First-principles data

Y2ZnAl [Fm-3m], (110) surface, 12.6 Å film
functional: DFT-HSE06
density of states within about 0.2 eV of the Fermi level: 0.759 states/eV per atom

NiAs-type AlP (10-10) [P6_3/mmc, no. 194], film 9.3 angstroms in thickness
functional: DFT-r2SCAN
density of states within about 0.2 eV of the Fermi level: 0.179 states/eV per atom

LuB2C [Pbam], (100) surface, 13.3 Å film
functional: DFT-HSE06
density of states within about 0.2 eV of the Fermi level: 0.145 states/eV per atom

UCoP2 (1 0 0) [P4/nmm, no. 129], film 7.3 angstroms in thickness
functional: BEEF-vdW
density of states within about 0.2 eV of the Fermi level: 1.432 states/eV per atom
spin polarisation near the Fermi level: 52.39 %
largest spin moment on one atom: 1.662 μB

Ti4Co5Cu [P4/mmm], (110) surface, 8.4 Å film
functional: DFT-r2SCAN
density of states within about 0.2 eV of the Fermi level: 0.696 states/eV per atom

Mg6AuGa, (100) film, about 7 Å thick ({110} on the underlying tetragonal axes), with Li for the outermost Mg
functional: DFT-PBEsol
density of states within about 0.2 eV of the Fermi level: 0.510 states/eV per atom

Pt4NiCu5, (100) slab, ≈13-Å-thick layer, indices in the ordered crystal's lattice basis
functional: BLYP
density of states within about 0.2 eV of the Fermi level: 0.814 states/eV per atom
spin polarisation near the Fermi level: -20.85 %
largest spin moment on one atom: 0.592 μB

9R Li (0001) [R-3m, no. 166], film 5.0 angstroms in thickness
functional: r2SCAN+D4
density of states within about 0.2 eV of the Fermi level: 0.502 states/eV per atom

Mn2ZrGe2, (100) slab, ~8 Å thick, indexed on the ordered crystal's axes, outermost Mn replaced by Ni
functional: AM05
density of states within about 0.2 eV of the Fermi level: 0.996 states/eV per atom
spin polarisation near the Fermi level: -0.82 %
largest spin moment on one atom: 1.972 μB

Pt3Au2, (0001) slab, approximately 12 Å thick, {111} in cubic notation, with palladium replacing the outermost platinum
functional: HSEsol
density of states within about 0.2 eV of the Fermi level: 0.424 states/eV per atom

Au3In, (001) slab, thickness: approx. 10 Å
functional: LDA+SOC
remark: doubtful
density of states within about 0.2 eV of the Fermi level: 0.382 states/eV per atom

TiV5 [Cmmm, no. 65]
functional: DFT-PBEsol
density of states within about 0.2 eV of the Fermi level: 1.717 states/eV per atom

TiSnS3Se [Imm2], (110) surface, 5.0 Å film
functional: r2SCAN+SOC
density of states within about 0.2 eV of the Fermi level: 0.245 states/eV per atom

Y3PTe2, (10-10) film, about 11 Å thick (on the ordered crystal's own axes), with S for the outermost Te
functional: DFT-HSE06
density of states within about 0.2 eV of the Fermi level: 0.444 states/eV per atom

CsVMo2O8, (10-10) film, about 15 Å thick, with Cr for the outermost Mo
functional: DFT-PBEsol
density of states within about 0.2 eV of the Fermi level: 0.256 states/eV per atom
spin polarisation near the Fermi level: 99.98 %
largest spin moment on one atom: 1.273 μB

MnNi3Ga, (110) slab, ~8 Å thick, indexed on the ordered crystal's axes, outermost Ni replaced by Pd
functional: DFT-HSE06
density of states within about 0.2 eV of the Fermi level: 0.283 states/eV per atom
spin polarisation near the Fermi level: -7.07 %
largest spin moment on one atom: 4.130 μB

Mg2PtSn [P6_3/mmc, no. 194]
functional: AM05
density of states within about 0.2 eV of the Fermi level: 0.205 states/eV per atom

LiCe2O3H [Immm], (100) surface, 3.4 Å film
functional: DFT-PBEsol
density of states within about 0.2 eV of the Fermi level: 1.600 states/eV per atom
spin polarisation near the Fermi level: 97.92 %
largest spin moment on one atom: 0.738 μB

Rh2Ge, (100) slab, thickness ~11 Å, Co replacing the outermost Rh atoms
functional: optB86b-vdW
density of states within about 0.2 eV of the Fermi level: 0.939 states/eV per atom
spin polarisation near the Fermi level: -27.82 %
largest spin moment on one atom: 1.493 μB

Mn2Ge, (10-10) film, about 14 Å thick, with Ti for the outermost Mn
functional: BEEF-vdW
density of states within about 0.2 eV of the Fermi level: 0.932 states/eV per atom
spin polarisation near the Fermi level: -19.61 %
largest spin moment on one atom: 2.506 μB

NbRhNi2 [Pmmn]
functional: SOGGA
density of states within about 0.2 eV of the Fermi level: 0.488 states/eV per atom

ScIrSn [P-62m], (10-10) surface, 19.5 Å film
functional: BEEF-vdW
density of states within about 0.2 eV of the Fermi level: 0.588 states/eV per atom

HfGe2 [Cmcm], (110) surface, 7.3 Å film
functional: DFT-r2SCAN
density of states within about 0.2 eV of the Fermi level: 0.435 states/eV per atom

La3Y2 [R-3m, no. 166]
functional: DFT-r2SCAN
density of states within about 0.2 eV of the Fermi level: 1.389 states/eV per atom